DFT results

Within PBEsol ΔSCF on r2SCAN+rVV10 geometries, a Zr atom (in C8H26N4Zr; bonded to 4 N, and to 3 O of the surface) of reacted Zr(NMe2)4 (turned into C8H26N4Zr (with H2 from the slab, on O)) on 4H-SiC(0001), with one OH on each top Si atom (coverage 1.02 per nm²) (remark: not checked against measurements; an idealized termination; other products may be lower; less sure for a transition metal in a compound) is found to have a core-level Zr 3d5/2 binding-energy shift (relative to Zr bonded to 4 N in gaseous Zr(NMe2)4) of 0.81 eV.
Co on Ga's site in wurtzite GaN (P63mc) (net spin 4 μB at charge 0 and 3 μB at charge -1) was studied in DD-r2SCAN (remark: such values missed their lab check), where its photoluminescence linewidth at 0 K for recombination of a conduction-band electron with the defect in charge state 0 equals 0.45 eV and its free-to-bound emission linewidth at 0 K (hole capture in charge state -1) equals 0.45 eV.